Computed values

Crystal, Theory, Remark, Result
1L InSe on a TiN(110) electrode, r²SCAN+rVV10 with HSE06 band edges, "the sheet didn't stay whole; this method failed a lab check: a barrier's change between two contacts, against spectra", electron injection barrier 0.629 eV; hole injection barrier 1.78 eV
"GaAs/Al₀.₃₇₅Ga₀.₆₂₅As₀.₄₃₇₅P₀.₅₆₂₅ heterojunction, strained to GaAs (001)", HSE06 + SOC, -, conduction band offset ΔEc (positive if lower in the first layer) 0.153 eV; valence band offset ΔEv (positive if lower in the second layer) 0.377 eV; calculated bandgap of the first layer 1.30 eV; calculated bandgap of the second layer 1.83 eV
Pm-3m SrTiO3(100) on I4/mmm OsAl2(001), r²SCAN+rVV10, -, work of separation 2.38 J/m²; shortest interfacial contact distance 1.81 Å; interfacial dipole 0.349 eV
La₂O₃(0001) (P3̄m1)/CdTe(100) (F4̄3m) heterostructure, r²SCAN+rVV10 with HSE06 band edges, -, valence band offset ΔEv (positive if lower in the substrate) -2.18 eV; conduction band offset ΔEc (positive if lower in the substrate) 1.81 eV
Ca(111) (Fm3̄m) on LaYO₃(110) (Pnma), r²SCAN+rVV10, -, shortest interfacial contact distance 2.23 Å; interfacial dipole 2.17 eV
W₂C(010) (Pbcn) on Mo₅Ge₃(100) (I4/mcm), r²SCAN+rVV10, -, work of separation 4.27 J/m²; shortest interfacial contact distance 2.12 Å; work function difference (film minus the substrate) 0.560 eV
PdAs₂(100) (Pa3̄) deposited on CdZnTe₂(100) (P4̄m2) [zincblende (110)], r²SCAN+rVV10 with HSE06 band edges, this method failed a lab check: a barrier's change between two metals on one substrate, electron injection barrier 0.787 eV; hole injection barrier 0.742 eV
FeNi₃(111) (Pm3̄m) on Nb₂AlC(0001) (P6₃/mmc), r²SCAN+rVV10, -, work of separation 5.21 J/m²; shortest interfacial contact distance 2.48 Å; work function difference (film minus the substrate) 0.454 eV
"In₀.₆₈₇₅Al₀.₃₁₂₅As₀.₆₈₇₅P₀.₃₁₂₅/InP heterojunction, strained to InP (001)", HSE06 + SOC, -, conduction band offset ΔEc (positive if lower in the first layer) -0.103 eV; valence band offset ΔEv (positive if lower in the second layer) 0.179 eV; calculated bandgap of the first layer 1.31 eV; calculated bandgap of the second layer 1.38 eV
I41/a BaMoO4(001) on I4/mmm BaO2(001), r²SCAN+rVV10, -, work of separation 0.719 J/m²; shortest interfacial contact distance 2.74 Å; interfacial dipole 0.569 eV
bilayer with BiOCl on top of PbFI, r²SCAN+rVV10 with HSE06 band edges, this method failed a lab check: barrier for holes, valence band offset ΔEv (positive if lower in the top layer) 1.25 eV
LaGa₂(0001) (P6/mmm) deposited on ThO₂(111) (Fm3̄m), r²SCAN+rVV10 with HSE06 band edges, this method failed a lab check: a barrier's change between two metals on one substrate, electron injection barrier 1.85 eV; hole injection barrier 4.18 eV